Computed values

Compound	Symmetry	Case	Theory	Remark	Result
Mo₂Al₃	I4/mmm	-	DFT (r2SCAN)	-	C44 99.06 GPa; isotropic Poisson ratio (VRH) 0.300
CoCu₃	Cmmm	on the lattice of CoPt3	DFT (LDA)	doubtful	magnetocrystalline anisotropy energy E_MCA (positive favors an easy axis) 0.019 meV atom⁻¹; MCA energy density (+ easy axis, − easy plane) 0.221 MJ/m³
Ag5Pd3Al	Imm2	-	optB88-vdW	-	density of states N(E) averaged over approximately E_F ± 0.2 eV 0.280 states/eV per atom
Sn₅Zn₂Se₃Te₄	Imm2	-	DFT-PBEsol	-	mean atomic volume 26.7 Å³/atom
BeCN₂	I4̄2d	+0.75% biaxial strain in the (001) plane	DFT (r2SCAN)	-	computed energy band gap 4.91 eV
B1 NpS	-	+0.8% biaxial strain in the (001) plane	DFT-PBEsol	without LO-TO splitting	maximum zone-center phonon frequency (no LO-TO splitting) 312 cm^-1
Ce₂Ag₂O₂TeS	Imma	-	MACE-MPA-0 (machine-learned potential)	without LO-TO splitting	maximum zone-center phonon frequency (no LO-TO splitting) 418 cm^-1
Fe₃AlSiGe	P4/nmm	-	MS2	-	density of states N(E) averaged over approximately E_F ± 0.4 eV 0.442 states/eV per atom